First-principles data

## hexagonal La2O3 (P-3m1), Mn on La's site, in its lowest form at each charge
DD-r2SCAN results
remark: the supercell may bias an open shell's anisotropy; not checked against measurements
dΔE_f/dε for (001) in-plane biaxial strain (positive in tension), q = -1, εF = 0 at the VBM: 82 meV/%
lowest slope of formation energy vs. tensile strain among defect orientations, uniaxial stress along [100], charge -1, Fermi level at the valence band maximum: 16 meV/%
maximum strain derivative of the defect formation energy over orientations, uniaxial tension along [100], charge state -1, Fermi level at the VBM: 16 meV/%

## low quartz (O₂Si), copper-on-silicon substitution, charge-state-specific ground-state geometry
r2SCAN results
remark: the supercell may bias an open shell's anisotropy; not checked against measurements
dΔE_f/dε for (001) in-plane biaxial strain (positive in tension), q = -2, εF = 0 at the VBM: -64 meV/%
lowest slope of formation energy vs. tensile strain among defect orientations, uniaxial stress along [100], charge -2, Fermi level at the valence band maximum: -39 meV/%
maximum strain derivative of the defect formation energy over orientations, uniaxial tension along [100], charge state -2, Fermi level at the VBM: -9 meV/%